## diffusion of the pair of substitutional S and a vacancy on Al sites along the coincidence interface of Al3Sc(111) with Ta-terminated WC-type TaN(0001), matched at 1:4 surface cells, rotated by 0°, TaN strained by -1.6% and -1.6%
RPBE results
remark: the same calculation in r2SCAN missed its lab check; an idealized interface
defect formation energy at the boundary minus that of the same defect in bulk Al3Sc: -0.04 eV

## diffusion of the pair of substitutional S and a vacancy on Al sites along the coincidence interface of Al3Sc(111) with two sheets of graphene, matched at 3:16 surface cells, rotated by 30°, graphene strained by 1.8% and 1.8%
rev-vdW-DF2 results
remark: the same calculation in r2SCAN missed its lab check; an idealized interface
defect formation energy at the boundary minus that of the same defect in bulk Al3Sc: -1.72 eV

## diffusion of the interstitial C along the coincidence interface of Al3Sc(111) with Si-terminated 3C-SiC(111), matched at 4:13 surface cells, rotated by 13.9°, SiC strained by 4.1% and 4.1%
PBEsol results
remark: the same calculation in r2SCAN missed its lab check; an idealized interface
defect formation energy at the boundary minus that of the same defect in bulk Al3Sc: -0.47 eV

## diffusion of the interstitial B along the Σ11 (113)[1-10] symmetric tilt grain boundary in L12 Al3Sc
RPBE results
remark: not checked against measurements
defect formation energy at the boundary minus that of the same defect in bulk Al3Sc: -1.29 eV

## diffusion of the interstitial N along the coincidence interface of Al3Sc(111) with Ru(0001), matched at 3:13 surface cells, rotated by 16.1°, Ru strained by 2.7% and 2.7%
RPBE results
remark: the same calculation in r2SCAN missed its lab check; an idealized interface
defect formation energy at the boundary minus that of the same defect in bulk Al3Sc: -0.59 eV